3-atom Nb cluster on CH₃-terminated Si(111), with one CH₃ per top-layer Si atom, putative global minimum, unreacted with the surface / rev-vdW-DF2 (remark: the same calculation in r2SCAN+rVV10 missed its lab check; rests on an intact structure that is metastable against reacting with the surface) / energy per atom relative to the bulk metal 3.84 eV
Ni_n cluster (n = 5) on a clean wurtzite ZnO(101̄0) slab, putative global minimum, unreacted with the surface / DFT (PBEsol) (remark: the same calculation in r2SCAN+rVV10 missed its lab check) / energy per atom relative to the bulk metal 1.59 eV / mean adsorption energy per atom relative to free atoms (positive = exothermic) 3.87 eV